Simulation summary

tetragonal HfTiCN (110) (P4/mmm), 4.4 Å film by PBEsol => work function 2.91 eV
tetragonal ZnMg2Ba3 (101) (P4/mmm), 11.7 Å film by vdW-DF2 => work function 2.96 eV
NiAs-type ScTe (11-20), 14.1 Å film by PBEsol => work function 3.41 eV
rhombohedral Cu3Ca (11-20) (R-3m), 8.2 Å film by PBEsol => work function 3.90 eV
tetragonal Co2TiSc (110) (P4/mmm), 8.4 Å film by LDA => work function 4.27 eV
tetragonal RuNiLaGe2 (100) (I-4m2), 12.2 Å film by r2SCAN => work function 3.73 eV
tetragonal NiCoTa (100) (I4mm), 6.2 Å film by LDA => work function 4.12 eV
tetragonal RhCuSrSb2 (100) (P4/nmm), 6.8 Å film by v2-sregTM => work function 3.94 eV
monoclinic Ga2AgPd8 (110) (C2/m), 7.6 Å film by HSE06 => work function 4.64 eV
Cu2HfP2 (P-3m1), (0001) surface, 12.1 Å film by r2SCAN (remark: doubtful) => work function 4.38 eV
PtBi2Se (R-3m), (11-20) surface, 4.0 Å film by PBEsol (remark: doubtful) => work function 4.25 eV
tetragonal CrPdO4 (100) (I41md), 9.5 Å film by r2SCAN => work function 6.30 eV
Rh4Ni (R-3m), (0001) surface, 10.7 Å film by PBEsol => work function 5.32 eV
Mg3Y3PtSi2 (P-62m), (10-10) surface, 12.4 Å film by SCAN+rVV10 => work function 2.98 eV
Ta2Se3 (P21/m), (110) surface, 5.9 Å film by PBEsol => work function 4.35 eV
tetragonal SnAu8 (110) (I4/mmm), 12.5 Å film by PBEsol => work function 5.08 eV
tetragonal Ni4CaGe6 (001) (I-42m), 8.7 Å film by HSE06 => work function 4.51 eV
VRh, (001) film, about 13 Å thick (on the ordered crystal's own axes), with Pd for the outermost Rh by PBEsol => work function 4.95 eV
Rh8V, film with its surfaces parallel to the (100) planes, about 8 Å thick ({110} on the underlying cubic axes) by LDA => work function 4.59 eV
tetragonal Pt5Fe4 (110) (I4/mmm), 17.0 Å film by PBEsol => work function 5.01 eV
monoclinic Ni6PdFe3 (001) (P21/m), 8.2 Å film by r2SCAN => work function 4.37 eV
tetragonal GaZn4Pt5 (101) (P4/mmm), 11.2 Å film by PBEsol => work function 4.83 eV
Ru2Co (P-3m1), (0001) surface, 12.6 Å film by optB88-vdW => work function 5.21 eV
rhombohedral BiYLaTe (11-20) (R3m), 4.5 Å film by r2SCAN+SOC => work function 3.04 eV
tetragonal YLaCa2 (110) (P4mm), 10.5 Å film by r2SCAN+SOC => work function 2.77 eV
tetragonal Ir4Sc5Mg (110) (P4/mmm), 4.4 Å film by r2SCAN => work function 3.62 eV
trigonal Co2N (11-20) (P-31m), 6.9 Å film by PBEsol (remark: doubtful) => work function 4.42 eV
tetragonal GaCuY2 (110) (P4/mmm), 4.9 Å film by HSE06 => work function 3.26 eV
orthorhombic CoFe2Mn3 (010) (Cmm2), 3.9 Å film by HSE06 (remark: doubtful) => work function 4.63 eV
tetragonal CuCsF3 (100) (I4/mcm), 9.7 Å film by HSE06 => work function 5.85 eV
Co4NiAl5 (P4/mmm), (110) surface, 8.0 Å film by HISS => work function 4.67 eV
tetragonal PtMg2SrGe (100) (I4mm), 6.6 Å film by r2SCAN+SOC => work function 3.35 eV